Calculations on the reaction CdBr2(g) + e⁻ → CdBr(g) + Br⁻(g) with r2SCAN-D4//ωB97X-D3(BJ) (remark: not checked against measurements) yield a 0 K thermochemical threshold energy of 0.08 eV.

With ωB97M-V//ωB97X-D3(BJ), we obtain for dissociative electron attachment to gas-phase Fe(PF3)2 producing Fe(PF3)⁻ and PF3 (remark: not checked against measurements) a 0 K thermochemical threshold energy of -0.02 eV.

With r2SCAN-D4//ωB97X-D3(BJ), we obtain for the reaction CH3CHF2(g) + e⁻ → CHF2CH2(g) + H⁻(g) (parent molecule: 1,1-difluoroethane) (remark: not checked against measurements) a 0 K thermochemical threshold energy of 3.55 eV.

Calculations on the gas-phase ion-pair formation e⁻ + SbCl5 → SbCl4⁺ + Cl⁻ + e⁻ with PBE0-D3(BJ)//ωB97X-D3(BJ) (remark: not checked against measurements) yield a 0 K thermochemical threshold energy of 7.08 eV.

With CCSD(T)//ωB97X-D3(BJ), we obtain for the reaction SiHFCl2(g) + e⁻ → SiFCl2(g) + H⁻(g) (remark: not checked against measurements) a 0 K thermochemical threshold energy of 3.33 eV.

Calculations on the gas-phase dissociative electron attachment e⁻ + EtCpH → EtCp⁻ + H (parent molecule: 1-ethylcyclopentadiene) with r2SCAN-D4//ωB97X-D3(BJ) (remark: not checked against measurements) yield a 0 K thermochemical threshold energy of 1.63 eV.

Calculations on the gas-phase dissociative electron attachment e⁻ + WO2(NH2)2 → WO2(NH2)⁻ + NH2 with CCSD(T)//ωB97X-D3(BJ) (remark: not checked against measurements) yield a 0 K thermochemical threshold energy of 2.36 eV.

With r2SCAN-D4//ωB97X-D3(BJ), we obtain for the gas-phase dissociative electron attachment e⁻ + BCl(NMe2) → BCl⁻ + NMe2 (remark: not checked against measurements) a 0 K thermochemical threshold energy of 3.66 eV.

Calculations on the gas-phase dissociative electron attachment e⁻ + SnCl(NMe2) → Sn(NMe2) + Cl⁻ with CCSD(T)//ωB97X-D3(BJ) (remark: not checked against measurements) yield a 0 K thermochemical threshold energy of 0.58 eV.

Calculations on the gas-phase dissociative ionization e⁻ + MoCp2Cl → MoCp2 + Cl⁺ + 2 e⁻ with r2SCAN-D4//ωB97X-D3(BJ) (remark: not checked against measurements) yield a 0 K thermochemical threshold energy of 16.59 eV.

With B2GP-PLYP-D3(BJ)//ωB97X-D3(BJ), we obtain for the gas-phase EI fragmentation AlHCl2 + e⁻ → [AlCl2]⁺ + H + 2e⁻ (remark: not checked against measurements) a 0 K thermochemical threshold energy of 11.29 eV.

With B2GP-PLYP-D3(BJ)//ωB97X-D3(BJ), we obtain for the reaction NH2Br(g) + e⁻ → NHBr(g) + H⁻(g) (remark: not checked against measurements) a 0 K thermochemical threshold energy of 3.38 eV.

With PBE0-D3(BJ)//ωB97X-D3(BJ), we obtain for the gas-phase dissociative electron attachment e⁻ + PhEt → Ph + C2H5⁻ (parent molecule: ethylbenzene) (remark: not checked against measurements) a 0 K thermochemical threshold energy of 4.59 eV.

With PBE0-D3(BJ)//ωB97X-D3(BJ), we obtain for dissociative ionization of gaseous GaCl(PH3) by electron impact to give GaCl + PH3⁺ + 2 e⁻ (remark: not checked against measurements) a 0 K thermochemical threshold energy of 9.91 eV.

Calculations on the gas-phase ion-pair formation e⁻ + CF3CHF → C2HF3⁺ + F⁻ + e⁻ (parent molecule: 1,2,2,2-tetrafluoroethyl radical) with B2GP-PLYP-D3(BJ)//ωB97X-D3(BJ) (remark: not checked against measurements) yield a 0 K thermochemical threshold energy of 9.41 eV.

Calculations on the gas-phase dissociative ionization e⁻ + Zn(allyl)Cl → Zn(allyl)⁺ + Cl + 2 e⁻ with ωB97M-V//ωB97X-D3(BJ) (remark: not checked against measurements) yield a 0 K thermochemical threshold energy of 11.58 eV.